- Pd2Fe3Co2 in Imm2: MACE-MPA-0 (machine-learned potential) volume 12.9 Å³ per atom